Ir3Zn (Imm2); r2SCAN; interband imaginary permittivity ε″ at 3 eV: 24; interband imaginary permittivity ε″ at 5 eV: 7.6
Hf8Ti2FeSb5 (I422); r2SCAN; average QTAIM atomic volume of Hf: 17.1 Å³; average QTAIM atomic volume of Ti: 13.3 Å³; average QTAIM atomic volume of Fe: 18.4 Å³; average QTAIM atomic volume of Sb: 28.3 Å³
Ti2Fe5GaB2 (P4/mbm); r2SCAN; formation enthalpy: -0.30 eV/atom
Ba3PtAu2 (Cmmm); r2SCAN; optical reflectivity R at 450 nm: 39 %; optical reflectivity R at 550 nm: 37 %; optical reflectivity R at 633 nm: 27 %; optical reflectivity R at 650 nm: 26 %
Y2CuAg3 (P4mm); r2SCAN (remark: metallic, and in good metals electrons carry most of the heat); K/μ: 3.11; longitudinal acoustic velocity: 3.92 km/s; sound velocity v_T (shear mode): 1.86 km/s; Debye-averaged speed of sound: 2.09 km/s; Θ_D: 228 K; κ_min: 0.57 W m⁻¹ K⁻¹
LaRuGa6 (P4/mmm); r2SCAN; bandwidth of hyperbolic dispersion: 0.00 eV; average interband contribution to Im(ε) in the 800–2500 nm range: 42
Pt4GeSi (P4/mmm); r2SCAN; optical reflectivity R at 450 nm: 53 %; optical reflectivity R at 550 nm: 60 %; optical reflectivity R at 633 nm: 63 %; optical reflectivity R at 650 nm: 64 %
CaMo2O4 (Cmcm); r²SCAN+U; hole effective mass along [001]: 2.5 m0; hole eff. mass (a direction): 6.3 m0; effective hole mass parallel to b: 20 m0
ZrPtH (P4/nmm); r2SCAN; ρ × λ (worst axis): 15.6 ×10⁻¹⁶ Ω m²
KScBr4 (C2/c); r²SCAN+rVV10 shifted to the HSE06 gap; refractive index n at 59° from [100] (λ = 589 nm): 1.83; real part of the refractive index for E ∥ b at 589 nm: 1.90; n at 589 nm along the indicatrix axis 25° from the crystallographic c axis: 1.92
KThReN4 (P2_1/m); r2SCAN; VB1–VB2 splitting: 0.02 eV
Nb2V2W3 (C2/m); r2SCAN; bulk elastic modulus: 231 GPa
Ni6Zn2CN (P4/mmm); r2SCAN; calculated bandgap energy: 0.00 eV
Li2Fe2Br7 (Pc); r²SCAN+U+rVV10; E_hull: 74 meV atom⁻¹; D_calc: 3.60 g/cc
CsBaCuF6 (C2/m); r2SCAN; average Cs Bader charge: 0.94 e; average Ba Bader charge: 1.73 e; average Cu Bader charge: 1.68 e; average F Bader charge: -0.72 e
Sr11Ge4N6 (P4/nbm); r²SCAN with spin–orbit coupling; energy separation of the spin-split valence bands: 0.00 meV; VB spin-splitting coefficient α: 0.00 eV Å; conduction-band spin splitting: 0.00 meV; spin-splitting parameter α of the conduction band: 0.00 eV Å